First-principles data

r²SCAN ΔSCF on r²SCAN+rVV10 geometries run on adsorbate-free cubic-phase TaN(100) with structural distortion, surface Ta atom (bonded to 5 N, and to O of the adsorbate; 0.6 Å below the adsorbate-free surface's top heavy atom) beside intact adsorbed SiMe3(OMe), coverage 0.65 per nm² (remark: its lab check passed, but had no case like this; the thin slab distorts; the surface is metastable, as it has a lower form; the slab is probably too thin, so it may be 0.4 eV off; at best metastable, as a reacted form is lower) finished: core-level Ta 4f7/2 binding-energy shift (relative to the substrate's own line) = 0.03 eV, initial-state part of the Ta 4f7/2 shift (relative to the substrate's own line) = -0.05 eV, final-state (screening) part of the Ta 4f7/2 shift (relative to the substrate's own line) = 0.08 eV
PBEsol ΔSCF on r²SCAN+rVV10 geometries run on clean β-Si3N4(0001) surface, Ta atom (bonded to 5 N, and to N of the surface) of intact adsorbed Ta(NMe2)5, coverage 0.67 per nm² (remark: not checked against measurements; the surface is metastable, as it has a lower form; at best metastable, as a reacted form is lower; less sure, as electrons probably drifted into a level that the hole pulls down; less sure for a transition metal in a compound) finished: core-level Ta 4f7/2 binding-energy shift (relative to Ta bonded to 5 N in gaseous Ta(NMe2)5) = 2.00 eV